At the PBEsol level, CoNi3Si8 [C2/m] (-2% biaxial strain in the (100) plane) shows a longest distance from Ni to its first shell of neighbours of 2.351 Å and a strain normal to the (100) plane of 1.346 %. According to PBE, PtNiGeSi [Pm, no. 6] (+1% isotropic strain within the (010) plane) has a longest distance from Ni to its first shell of neighbours of 2.917 Å and a strain normal to the (010) plane of -1.205 %. At the PBE level, Ru7Ni3 [Amm2, no. 38] (-0.8% isotropic strain within the (100) plane) shows a longest distance from Ni to its first shell of neighbours of 2.669 Å and a strain normal to the (100) plane of 0.467 %. According to PBEsol, NiCoPt2 [Cmmm] (-1% biaxial strain in the (010) plane) has a longest distance from Ni to its first shell of neighbours of 2.645 Å and a strain normal to the (010) plane of 1.169 %.